Simulation summary

4H-SiC(0001) surface with each topmost Si atom terminated by one F atom, etch step (*C)3SiF + HF(g) → (*C)2SiF2 + *CH (HF breaking the Si-C back bond), 0.98 nm² supercell by HSE06-D3(BJ)//r2SCAN+rVV10 (remark: not checked against measurements; on the hexagonally stacked one of this polytype's two terraces) → reactant adsorption energy (negative if bound) -0.08 eV, ΔE (separated reactants → product) 1.38 eV